{"formula": "cubic Zr-Co-Ni compound ZrCoNi4", "sg": "F-43m, No. 216", "xc": "r2SCAN", "root mean square Fermi velocity [10⁵ m/s]": 3.03, "Drude plasma frequency for E ∥ a [eV]": 3.43, "ωp (E ∥ b) [eV]": 3.43, "Drude plasma frequency for E ∥ c [eV]": 3.43}